Simulation summary

Sc₂HfTiN₄ [No. 10] by DFT (r2SCAN) => R at λ = 450 nm 16 %, R at λ = 550 nm 15 %, R at λ = 633 nm 57 %, R at λ = 650 nm 62 %
KNaCl₂ [No. 166] by hybrid DFT (HSE06) => calculated E_gap 6.5 eV
Ni3PdGe4 [Pm] by DFT (r2SCAN) => unscreened Drude plasma energy 4.92 eV, lowest of the three principal unscreened plasma energies 4.33 eV, lowest plasmon energy 18.52 eV, absorptance averaged over the solar spectrum in the opaque limit 43 %, daylight transmittance of a 10 nm film 21 %, width of the hyperbolic region 0.00 eV
Sc₃InO [No. 63] by DFT (r2SCAN) => average volume per atom 19 Å³/atom
NiPd₃Ga₄ [No. 146] by DFT (r2SCAN) => (ρλ)_max (worst transport axis) 17.6 ×10⁻¹⁶ Ω m²
AgCr(PO4)2 [P-1] by r2SCAN+U => Pugh's ratio B/G 1.44, longitudinal wave speed c_L 5.59 km/s, shear-wave speed c_s 3.36 km/s, Debye sound velocity v_D 3.72 km/s, Debye characteristic temperature 480 K, amorphous limit of the lattice thermal conductivity 1.3 W/mK
LiBO2 [P21/c] by DFT (r2SCAN) => electron occupation of the 2p subshell per boron atom 1.1, centre of gravity of the occupied B 2p states with respect to the top of the valence band -4.68 eV, electron occupation of the 2p subshell per oxygen atom 5.0, centre of gravity of the occupied O 2p states with respect to the top of the valence band -2.64 eV
Ni₂SnSb [No. 187] by DFT (r2SCAN) => lightness (L*) 77, redness (a*) 1, CIELAB yellow-blue coordinate b* 7, chroma (C*_ab) 7
Ni₇Pt₅ [No. 3] by DFT (r2SCAN) => average volume per atom 13 Å³/atom
V₄MnSi₃ [No. 140] by DFT (r2SCAN) => average volume per atom 13 Å³/atom
Sc₄InGaC₂ [No. 187] by DFT (r2SCAN) => ε_2^inter(3 eV) 8.6, ε_2^inter(5 eV) 8.4
Mg₃Ag [No. 194] by DFT (r2SCAN) => R at λ = 450 nm 82 %, R at λ = 550 nm 76 %, R at λ = 633 nm 80 %, R at λ = 650 nm 82 %
beta-potassium ditelluride by r2SCAN+rVV10 => electron occupation of the 3p subshell per potassium atom 6.0, centre of gravity of the occupied K 3p states with respect to the top of the valence band -13.95 eV, electron occupation of the 5s subshell per tellurium atom 1.8, centre of gravity of the occupied Te 5s states with respect to the top of the valence band -10.23 eV, electron occupation of the 5p subshell per tellurium atom 4.8, centre of gravity of the occupied Te 5p states with respect to the top of the valence band -1.67 eV
Nb2PSe10 [P21212] by r2SCAN+rVV10 => calculated minimum direct energy gap 1.04 eV
LiTl₂MnCl₅ [No. 36] by r2SCAN+U+rVV10 => electron band mass 0.66 mₑ
WRu5Ga4 [P4/mmm] by DFT (r2SCAN) => average volume per atom 14 Å³/atom
Zr₂CuAuGa₂ [No. 156] by DFT (r2SCAN) => ε_2^inter(3 eV) 13, ε_2^inter(5 eV) 10
TiPdGe [P-62m] by DFT (r2SCAN) => electron occupation of the 4p subshell per germanium atom 3.2, occupied Ge 4p band center relative to the Fermi level -3.50 eV
AgZn2Te3 [Cc] by r2SCAN+rVV10 => electron occupation of the 5p subshell per tellurium atom 4.9, occupied Te 5p band center relative to the Fermi level -2.30 eV
L21 Pd₂ZrSn by hybrid DFT (HSE06) => calculated E_gap 0.0 eV
C₁₂H₁₁Br₂HgN₃O₂ [No. 2] by r2SCAN+rVV10 shifted to the HSE06 gap => n(0) 1.89, electronic dielectric constant 3.56, real part of the complex refractive index at 589 nm 1.98, optical birefringence (λ → ∞) 0.315, 589 nm birefringence 0.392, V-number 9.9
HfNbMnCo [No. 216] by DFT (r2SCAN) => ε_2^inter(0.5 eV) 63, ε_2^inter(0.75 eV) 17, ε_2^inter(1 eV) 23, ε_2^inter(1.25 eV) 32, ε_2^inter(1.5 eV) 29, ε_2^inter(2 eV) 26
CaLaPt [No. 123] by DFT (r2SCAN) => volume-normalized absorption cross section of a small nanosphere in water (400–700 nm) 34 μm²/μm³, volume-normalized absorption cross section of a small nanosphere in water (700–1350 nm) 5.3 μm²/μm³
BaIn2P2 [P2/m] by r2SCAN+rVV10 => electron occupation of the 5p subshell per barium atom 6.0, centre of gravity of the occupied Ba 5p states with respect to the top of the valence band -13.61 eV, electron occupation of the 5s subshell per indium atom 1.1, centre of gravity of the occupied In 5s states with respect to the top of the valence band -5.86 eV, electron occupation of the 5p subshell per indium atom 1.8, electron occupation of the 3p subshell per phosphorus atom 4.2